AlMe3 adsorbed on bare α-quartz SiO2(0001), closed by siloxane bridges, adsorbed without dissociation, 0.70/nm² by CCSD(T)-corrected RPA+rSE//r²SCAN+rVV10 (remark: not checked against measurements; counts from the monomer, though the vapour can be largely dimers) → adsorption energy, defined as E(adsorbate/surface) − E(surface) − E(free adsorbate) -0.47 eV